1. C54 TiSi2(001) / CsCl-type RhAl(110) junction, bottom → top, 5:8 surface cells, max. strain 1%, θ = 23° between close-packed rows of successive crystals, axes a < b < c: PBEsol (remark: the same calculation in r2SCAN missed its lab check; an idealized interface) interfacial work of adhesion between the TiSi<sub>2</sub> underlayer and the RhAl overlayer 3.00 J/m2